Simulation summary

At the r²SCAN with HSE06 band edges level, a S-on-Zn antisite defect in cadmium zinc sulfide (Cd<sub>2</sub>ZnS<sub>3</sub>) (Imm2) shows a zero-phonon line (ZPL) for electron capture at q = +1 of 1.48 eV, a lattice relaxation energy for electron capture by the +1 charge state of 0.64 eV, a mean phonon energy ħω for electron capture at q = +1 of 21 meV, a HR factor S, lower limit (e⁻ capture, charge state +1) of 30.6, a classical CC-diagram barrier to nonradiative electron trapping by a defect of charge +1 of 0.27 eV and a photoluminescence peak energy for radiative recombination of a conduction-band electron with the defect in charge state +1 of 0.84 eV.

At the r²SCAN with HSE06 band edges level, the Cd vacancy in CsCdP<sub>3</sub>O<sub>9</sub> (Pnma) (remark: further charges may be stable) shows a zero-phonon line (ZPL) for electron capture at q = -1 of 3.64 eV, a lattice relaxation energy for electron capture by the -1 charge state of 1.45 eV, a mean phonon energy ħω for electron capture at q = -1 of 100 meV, a classical CC-diagram barrier to nonradiative electron trapping by a defect of charge -1 of 0.82 eV, a photoluminescence peak energy for radiative recombination of a conduction-band electron with the defect in charge state -1 of 2.19 eV and a spectral width of the emission at T = 300 K (e⁻ capture, initial q = -1) of 0.92 eV.

According to r²SCAN with HSE06 band edges, Li at the Mg position in ordered Mg<sub>0.25</sub>Zn<sub>0.75</sub>S (P-43m) has a zero-phonon line (ZPL) for electron capture at q = 0 of 2.99 eV, a lattice relaxation energy for electron capture by the 0 charge state of 0.56 eV, a mean phonon energy ħω for electron capture at q = 0 of 30 meV, a HR factor S, lower limit (e⁻ capture, charge state 0) of 18.8, a classical CC-diagram barrier to nonradiative electron trapping by a defect of charge 0 of 2.64 eV and a photoluminescence peak energy for radiative recombination of a conduction-band electron with the defect in charge state 0 of 2.43 eV.

At the r²SCAN+rVV10 with HSE06 band edges level, F at the Te position in ordered Mg<sub>0.75</sub>Zn<sub>0.25</sub>Te (P-43m) shows a no-phonon line energy for hole trapping by the defect in charge state -1 of 1.65 eV, a lattice relaxation energy for hole capture by the -1 charge state of 0.76 eV, an average phonon energy for hole capture in charge state -1 of 19 meV, a lower bound to the Huang-Rhys S factor for hole capture at a centre in charge state -1 of 39.3, a ΔE<sub>b</sub> (classical, nonradiative hole capture, q = -1) of 0.26 eV and a peak emission energy E<sub>em</sub> for hole capture at charge -1 (if radiative) of 0.89 eV.

At the r²SCAN with HSE06 band edges level, N at the O position in bismuth molybdenum oxide (Bi<sub>10</sub>Mo<sub>3</sub>O<sub>24</sub>) (C2) (direct coordinates 0.18 0.14 0.84, Wyckoff symbol 4c) (remark: further charges may be stable) shows a zero-phonon line (ZPL) for electron capture at q = 0 of 2.96 eV, a lattice relaxation energy for electron capture by the 0 charge state of 0.60 eV, a mean phonon energy ħω for electron capture at q = 0 of 64 meV, a HR factor S, lower limit (e⁻ capture, charge state 0) of 9.5, a classical CC-diagram barrier to nonradiative electron trapping by a defect of charge 0 of 2.31 eV and a photoluminescence peak energy for radiative recombination of a conduction-band electron with the defect in charge state 0 of 2.36 eV.

At the r²SCAN with HSE06 band edges level, Cr at the Mg position in brannerite-type MgV<sub>2</sub>O<sub>6</sub> (remark: further charges may be stable) shows a zero-phonon line (ZPL) for electron capture at q = +4 of 2.97 eV, a lattice relaxation energy for electron capture by the +4 charge state of 0.82 eV, a mean phonon energy ħω for electron capture at q = +4 of 46 meV, a HR factor S, lower limit (e⁻ capture, charge state +4) of 17.7, a classical CC-diagram barrier to nonradiative electron trapping by a defect of charge +4 of 1.41 eV and a photoluminescence peak energy for radiative recombination of a conduction-band electron with the defect in charge state +4 of 2.15 eV.

At the r²SCAN+rVV10 with HSE06 band edges level, Mg at the Al position in CH<sub>10</sub>AlFN<sub>2</sub>O<sub>6</sub>P<sub>2</sub> (Cmcm) (remark: further charges may be stable) shows a zero-phonon line (ZPL) for electron capture at q = 0 of 5.18 eV, a lattice relaxation energy for electron capture by the 0 charge state of 1.43 eV, a mean phonon energy ħω for electron capture at q = 0 of 112 meV, a HR factor S, lower limit (e⁻ capture, charge state 0) of 12.7, a classical CC-diagram barrier to nonradiative electron trapping by a defect of charge 0 of 2.45 eV and a photoluminescence peak energy for radiative recombination of a conduction-band electron with the defect in charge state 0 of 3.75 eV.

At the r²SCAN with HSE06 band edges level, H in an interstitial position in copper aluminum chloride (CuAlCl<sub>4</sub>) (P-42c) shows a zero-phonon line (ZPL) for electron capture at q = 0 of 2.28 eV, a lattice relaxation energy for electron capture by the 0 charge state of 0.69 eV, a mean phonon energy ħω for electron capture at q = 0 of 86 meV, a classical CC-diagram barrier to nonradiative electron trapping by a defect of charge 0 of 0.92 eV, a photoluminescence peak energy for radiative recombination of a conduction-band electron with the defect in charge state 0 of 1.59 eV and a spectral width of the emission at T = 300 K (e⁻ capture, initial q = 0) of 0.60 eV.

According to r²SCAN with HSE06 band edges, the Mg vacancy in Mg<sub>3</sub>TeO<sub>6</sub> (R3) (position 3a, x/a = 0, y/b = 0, z/c = 0.49) has a zero-phonon line (ZPL) for electron capture at q = -1 of 2.54 eV, a lattice relaxation energy for electron capture by the -1 charge state of 1.25 eV, a mean phonon energy ħω for electron capture at q = -1 of 62 meV, a HR factor S, lower limit (e⁻ capture, charge state -1) of 20.1, a classical CC-diagram barrier to nonradiative electron trapping by a defect of charge -1 of 0.33 eV and a photoluminescence peak energy for radiative recombination of a conduction-band electron with the defect in charge state -1 of 1.29 eV.

At the r²SCAN with HSE06 band edges level, the Ga vacancy in ordered In<sub>0.25</sub>Ga<sub>0.75</sub>N (P-43m) (remark: further charges may be stable) shows a zero-phonon line (ZPL) for electron capture at q = +3 of 1.38 eV, a lattice relaxation energy for electron capture by the +3 charge state of 0.50 eV, a photoluminescence peak energy for radiative recombination of a conduction-band electron with the defect in charge state +3 of 0.88 eV and a spectral width of the emission at T = 300 K (e⁻ capture, initial q = +3) of 0.47 eV.

According to r²SCAN+rVV10 with HSE06 band edges, an O interstitial in Bi<sub>2</sub>WO<sub>4</sub>(TeO<sub>3</sub>)<sub>2</sub> (C2/c) (remark: further charges may be stable) has a no-phonon line energy for hole trapping by the defect in charge state -1 of 2.29 eV, a lattice relaxation energy for hole capture by the -1 charge state of 1.37 eV, an average phonon energy for hole capture in charge state -1 of 42 meV, a ΔE<sub>b</sub> (classical, nonradiative hole capture, q = -1) of 0.16 eV, a peak emission energy E<sub>em</sub> for hole capture at charge -1 (if radiative) of 0.92 eV and a free-to-bound emission linewidth at 300 K (hole capture in charge state -1) of 0.69 eV.

At the r²SCAN+rVV10 with HSE06 band edges level, a Cu-on-In antisite defect in CuInGeSe<sub>4</sub> (I-4) (remark: further charges may be stable) shows a no-phonon line energy for hole trapping by the defect in charge state -2 of 1.13 eV, a lattice relaxation energy for hole capture by the -2 charge state of 0.09 eV, a peak emission energy E<sub>em</sub> for hole capture at charge -2 (if radiative) of 1.04 eV and a free-to-bound emission linewidth at 300 K (hole capture in charge state -2) of 0.16 eV.